Calculated properties

LAK ΔSCF on r2SCAN geometries predicts that an In atom (with a share of the trapped electrons; neighbours O at 2.09, 2.13, 2.19 and 2.26 Å; nearest metal Ga at 3.01 Å; 1.82 Å from the defect) at an O vacancy (charge 0; the missing O was bonded to 3 In and 1 Ga; nearest metals Ga at 1.8 Å, In at 1.8 Å, In at 2.2 Å, In at 2.5 Å and Ga at 3.3 Å) in amorphous indium gallium oxide with an atomic In:Ga ratio of 1:1 (remark: not checked against measurements; a learned potential made the glass) has a core-level In 3d binding-energy shift (relative to its element's mean in the defect-free film) of -0.32 eV.
LAK ΔSCF on r2SCAN geometries gives an In atom (with a share of the trapped electrons; neighbours O at 2.18, 2.18, 2.27 and 2.27 Å; H at 2.28 Å; nearest metal Zn at 2.86 Å; 1.87 Å from the defect) at an O vacancy holding one H (charge -1; as H on metal; the missing O was bonded to 1 In, 1 Ga and 1 Zn; nearest metals In at 1.9 Å, Ga at 2.1 Å, Zn at 2.1 Å, Ga at 2.8 Å and Ga at 3.2 Å) in amorphous InGaZnO4 (remark: not checked against measurements; a learned potential made the glass; it may ionize in a larger cell; metals trap two of the electrons, and in HSE06 such forms are almost never as stable as charge +1; without the cell's charged background, about 0.2 eV higher per unit of positive charge) a core-level In 3d binding-energy shift (relative to its element's mean in the defect-free film) of -1.03 eV.
LAK ΔSCF on r2SCAN geometries gives an In atom (with a share of the trapped electrons; neighbours O at 2.09, 2.21, 2.23, 2.35 and 2.44 Å; nearest metal In at 2.84 Å; 2.16 Å from the defect) at an O vacancy (charge 0; the missing O was bonded to 2 In and 2 Zn; nearest metals In at 1.7 Å, In at 2.2 Å, Zn at 2.2 Å, Zn at 2.6 Å and In at 3.4 Å) in amorphous mixed oxide of indium, gallium and zinc in the atomic proportions 4:2:3 (remark: not checked against measurements; a learned potential made the glass) a core-level In 3d binding-energy shift (relative to its element's mean in the defect-free film) of -0.22 eV.
LAK ΔSCF on r2SCAN geometries gives an In atom (neighbours O at 2.12, 2.18, 2.23, 2.28 and 2.30 Å; H at 1.91 Å; nearest metal In at 3.15 Å; 1.91 Å from the defect) at interstitial H (charge -1; as H on metal; nearest metals In at 1.9 Å, In at 1.9 Å, In at 3.0 Å, In at 3.1 Å and In at 3.4 Å) in amorphous indium zinc oxide with an atomic In:Zn ratio of 2:1 (remark: not checked against measurements; a learned potential made the glass; the structure isn't a minimum in HSE06; usually not the lowest form at this charge; without the cell's charged background, about 0.2 eV higher per unit of positive charge) a core-level In 3d binding-energy shift (relative to its element's mean in the defect-free film) of -0.15 eV.
r2SCAN ΔSCF gives an In atom (with a share of the trapped electrons; neighbours O at 2.13, 2.17, 2.24 and 2.41 Å; nearest metal Zn at 2.53 Å; 2.88 Å from the defect) at interstitial H (charge -1; as a hydroxyl; nearest metals Zn at 2.6 Å, In at 2.7 Å, In at 2.7 Å, Zn at 2.9 Å and In at 2.9 Å) in amorphous mixed oxide of indium, gallium and zinc in the atomic proportions 2:1:2 (remark: not checked against measurements; a learned potential made the glass; it may ionize in a larger cell; metals trap two of the electrons, and in HSE06 such forms are almost never as stable as charge +1; without the cell's charged background, about 0.2 eV higher per unit of positive charge) a core-level In 3d binding-energy shift (relative to its element's mean in the defect-free film) of -0.76 eV.
r2SCAN ΔSCF predicts that an In atom (with a share of the trapped electrons; neighbours O at 2.16, 2.18, 2.18, 2.27 and 2.30 Å; nearest metal In at 3.08 Å; 2.84 Å from the defect) at interstitial H (charge -1; as a hydroxyl; nearest metals In at 2.7 Å, In at 2.8 Å, In at 2.8 Å, In at 2.8 Å and In at 2.9 Å) in amorphous indium zinc oxide with an atomic In:Zn ratio of 5:1 (remark: not checked against measurements; a learned potential made the glass; metals trap two of the electrons, and in HSE06 such forms are almost never as stable as charge +1; includes a lasting rearrangement of the glass; without the cell's charged background, about 0.2 eV higher per unit of positive charge) has a core-level In 3d binding-energy shift (relative to its element's mean in the defect-free film) of -0.08 eV.
LAK ΔSCF on r2SCAN geometries predicts that an In atom (neighbours O at 2.06, 2.10, 2.20 and 2.28 Å; H at 1.80 Å; nearest metal Zn at 2.97 Å; 1.8 Å from the defect) at an O vacancy holding one H (charge +1; as H on metal; the missing O was bonded to 2 In and 2 Zn; nearest metals Zn at 2.0 Å, In at 2.3 Å, Zn at 2.4 Å, In at 2.5 Å and Zn at 2.9 Å) in amorphous mixed oxide of indium, gallium and zinc in the atomic proportions 5:1:6 (remark: not checked against measurements; a learned potential made the glass; without the cell's charged background, about 0.2 eV higher per unit of positive charge) has a core-level In 3d binding-energy shift (relative to its element's mean in the defect-free film) of 0.10 eV.
r2SCAN ΔSCF predicts that an In atom (neighbours O at 2.06, 2.07, 2.14, 2.15, 2.37 and 2.45 Å; nearest metal Ga at 2.97 Å) in amorphous mixed oxide of indium, gallium and zinc in the atomic proportions 2:2:1 (defect-free, quenched sample 6) (remark: not checked against measurements; a learned potential made the glass) has a core-level In 3d binding-energy shift (relative to its element's mean in the defect-free film) of -0.08 eV.
r2SCAN ΔSCF gives an In atom (with a share of the trapped electrons; neighbours O at 2.23, 2.34, 2.36 and 2.60 Å; nearest metal In at 3.09 Å; 1.5 Å from the defect) at an O vacancy holding one H (charge -1; as H on metal; the missing O was bonded to 3 In; nearest metals In at 1.5 Å, In at 2.2 Å, Ga at 2.5 Å, In at 2.7 Å and In at 3.5 Å) in amorphous In-Ga-Zn oxide (In:Ga:Zn = 3:1:2) (remark: not checked against measurements; a learned potential made the glass; it may ionize in a larger cell; metals trap two of the electrons, and in HSE06 such forms are almost never as stable as charge +1; includes a lasting rearrangement of the glass; without the cell's charged background, about 0.2 eV higher per unit of positive charge) a core-level In 3d binding-energy shift (relative to its element's mean in the defect-free film) of -0.31 eV.
r2SCAN ΔSCF on HSE06 geometries gives the mean line of the regular In atoms inside the In0.5Al0.5As in a stack of pseudomorphic In0.5Al0.5As on In0.5Ga0.5As(001) (remark: one small model of the interface; the alloy is an ordered stand-in; includes this model's interface dipole) a core-level In 3d binding-energy shift (relative to the mean line inside the In0.5Ga0.5As) of 0.09 eV.
r2SCAN ΔSCF predicts that an In atom (neighbours O at 2.06, 2.06, 2.06, 2.10 and 2.40 Å; nearest metal In at 3.17 Å; 2.39 Å from the defect) at an O vacancy (charge +2; the missing O was bonded to 3 In; nearest metals In at 1.7 Å, In at 2.3 Å, In at 2.4 Å, In at 3.1 Å and In at 3.3 Å) in amorphous mixed oxide of indium, gallium and zinc in the atomic proportions 10:1:1 (remark: not checked against measurements; a learned potential made the glass; includes a lasting rearrangement of the glass; without the cell's charged background, about 0.2 eV higher per unit of positive charge) has a core-level In 3d binding-energy shift (relative to its element's mean in the defect-free film) of -0.07 eV.
LAK ΔSCF on r2SCAN geometries predicts that an In atom (neighbours O at 2.13, 2.14, 2.15, 2.17, 2.28 and 2.30 Å; nearest metal In at 3.13 Å) in amorphous In2O3 (defect-free, quenched sample 1) (remark: not checked against measurements; a learned potential made the glass) has a core-level In 3d binding-energy shift (relative to its element's mean in the defect-free film) of -0.18 eV.